DFT results

At the HSE level, the (110) tetragonal Ni2ScZn surface (P4/mmm, No. 123) (t_film = 4.4 Å) shows a calculated VBM–CBM gap of 0.00 eV.

At the HISS+SOC level, the (110) monoclinic CaO5TeZn surface (C2/c, No. 15) (t_film = 10.1 Å) (remark: doubtful: it includes the strain energy of another functional's geometry) shows a surface energy σ of 0.80 J m-2.

At the r2SCAN+D3(BJ) level, a neutral N vacancy (next to 4 Sc and 2 Zr) in Sc3ZrN4 (Cmmm) (32-atom cell) shows a density of states within about 0.4 eV of the Fermi energy of 0.196 states/eV per atom.

At the GGA-PBEsol level, an Ir dopant on a Co site in tetragonal Ba2CoNZn (P4/mmm, No. 123) (on 1 of 6 sublattice sites) shows a substitutional energy of -0.52 eV.

At the HSE level, the (110) monoclinic Mn2O8Sn3 surface (C2/m, No. 12) (t_film = 10.5 Å) shows a net spin moment of 0.77 Bohr magnetons per atom.

According to HSE, the (11-20) surface of Cd3Zn2Se2Te3 (R3m) (6.5 Å film) has a surface energy σ of 0.29 J m-2.

At the MACE-MPA-0 (machine-learned potential) level, KAgReBrCl5 (P1) shows a volume of 31.5 Å³ per atom.

According to HSE, orthorhombic Cu2SSeSr2Te4Y2 (Amm2, No. 38) has an energy at which optical absorption first reaches 10 per micrometre of 2.919 eV, a reflectance R at λ = 589 nm of 26.96 %, a 589 nm refractive index of 3.154, an extinction coefficient k at 589 nm of 0.134, a 193 nm refractive index of 2.109 and an extinction coefficient k at 193 nm of 1.868.

At the GGA-PBEsol level, tetragonal Al4CuMn3 (P4/mmm, No. 123) shows a unit-cell parameter a of 2.754 angstrom and a lattice parameter c of 13.45 angstrom.

At the optB88-vdW level, Cd substituting for Mg in MgRh2Al (P4/mmm) (1 in 8) shows a density of states within about 0.4 eV of the Fermi energy of 0.317 states/eV per atom.

According to EAM (force field), Ta2Ni3Al (P63/mmc) has a bulk modulus of 144 GPa.

At the HSE level, a neutral Cu-on-Al antisite in tetragonal Al2CuMo5 (P-4m2, No. 115) (32-atom host supercell) shows a density of states within about 0.4 eV of the Fermi energy of 0.431 states/eV per atom.

At the GGA-PBEsol level, tetragonal Co4CuNi3P4 (I-42m, No. 121) shows a density of states within about 0.4 eV of the Fermi energy of 0.423 states/eV per atom and an energy of mixing ΔE_mix (reference states: CoNiP and CoCuP, both in space group P4/nmm) of -0.414 meV/atom.

According to HSEsol, rhombohedral ordered MoSe1.75S0.25 (R3m, No. 160) has a calculated VBM–CBM gap of 1.43 eV.

According to PET-MAD-S 1.6 (machine-learned potential), Ag2GaBS4 (I-4) has a G_VRH of 18.37 GPa, a Young's modulus (Voigt–Reuss–Hill average) of 50.87 GPa, a second-order elastic constant C11 of 101.9 GPa, a second-order elastic constant C12 of 62.86 GPa, a second-order elastic constant C13 of 61.58 GPa and a second-order elastic constant C33 of 87.69 GPa.

According to r2SCAN+rVV10, the (110) tetragonal ordered PbS0.5Se0.5 surface (I41/amd, No. 141) (t_film = 8.5 Å) has an ionisation energy of 4.76 eV.

According to PET-OMat-S (machine-learned potential), a Ca dopant on a Cu site in 2H beta-CCuNS (on 1 of 8 sublattice sites) has a substitutional energy of -2.46 eV.

According to r2SCAN+rVV10, a neutral Ga-on-Ni antisite in NiGaAlO4 (Imma) (28-atom cell, from the pure elements) (remark: not the ground state) has a formation enthalpy of 0.40 eV.

At the PET-MAD-S 1.6 (machine-learned potential) level, monoclinic La3Ni4O10Y (Pm, No. 6) shows a volume of 12.7 Å³ per atom.

According to GGA-PBEsol, a neutral Ga interstitial in In9GaSn2 (P4/mmm) (24-atom cell) (remark: doubtful: a label or description may not fit the structure that was computed) has a density of states within about 0.4 eV of the Fermi energy of 0.452 states/eV per atom.

At the r²SCAN level, the (10-10) surface of Sc3NiGa3Ge2 (P-62m) (11.4 Å film) shows an avg. NN distance rNN of 2.574 angstrom, a film thickness measured between the outermost atomic centers of 10.06 angstrom and a separation of the closest pair of atoms of 2.438 angstrom.

According to GGA-PBEsol, the (100) monoclinic Cu4Ni3 surface (C2/m, No. 12) (t_film = 5.4 Å) has a density of states within about 0.2 eV of the Fermi energy of 1.159 states/eV per atom, a spin polarization near the Fermi level of -44.27 % and a highest spin moment of any atom of 0.373 μ_B.

According to r²SCAN, tetragonal Al3Mn2Ni (P4/mmm, No. 123) has a heat of formation of -0.44 eV/atom.

According to GGA-PBEsol, a neutral Si vacancy (next to 3 Hf, 1 Si and 5 Ta) in Hf2Ta3Si4 (P21/c) (36-atom cell) has a density of states within about 0.4 eV of the Fermi energy of 0.309 states/eV per atom.